First-principles data

I randomly substituted for Ta in tantalum [Im-3m] (3.0 for every 100 atomic sites of the perfect crystal) was studied in DFT (PBEsol), where its minimum I–I nearest-neighbor distance equals 3.31 Å, its minimum I–Ta nearest-neighbor distance equals 2.74 Å and its minimum Ta–Ta nearest-neighbor distance equals 2.74 Å.